| Formula | Symmetry | Theory | Result |
|---|---|---|---|
| C15 Laves phase TaV2 | - | PBEsol+DMFT | maximum PM-phase persistent d-shell moment 0.202 μ_B; largest instantaneous d-shell moment m_inst 1.869 μ_B; quasi-particle mass in units of the bare band mass 1.164 |
| AgGaP2SeS5 | P1, no. 1 | TASK | CBM effective mass 0.55 m0 |